Simulation summary

| compound | space group | theory | remark | energy of mixing from Rb2NaIrCl6 and Cs2NaIrCl6 in the Fm-3m structure [meV/atom] |
|---|---|---|---|---|
| CsRbNaIrCl6 | F-43m, #216 | HSE06 | doubtful: it includes the strain energy of another functional's geometry | 1.118 |